First-principles data

According to r²SCAN+rVV10, an As atom (in AsH; bonded to H, and to 2 Ru and Al of the surface) of reacted AsH3 (split into AsH (on Al and Ru) and 2 × H (on Ru)) on pristine RuAl (110) facet (coverage = 1.00/nm2) (remark: other products may be lower) has a d_As-H of 1.57 Å, an adsorbate–surface As–Ru bond length of 2.44 Å, an adsorbate–surface As–Al bond length of 2.65 Å and a Δz above the uppermost heavy atom of the adsorbate-free surface of 2.0 Å.

At the r²SCAN+rVV10 level, an As atom (bonded to 3 H, and to Cu of the surface) of intact adsorbed AsH3 on bare Cu(111) (coverage 1.14 per nm²) shows a d_As-H of 1.51 Å, an adsorbate–surface As–Cu bond length of 2.36 Å and a Δz above the uppermost heavy atom of the adsorbate-free surface of 2.4 Å.